First-principles data

We ran r²SCAN on Sc4Ta2B3C (space group P1) and found that its mean separation ⟨d⟩ between boron and its 6 closest neighbors is 2.362 Å.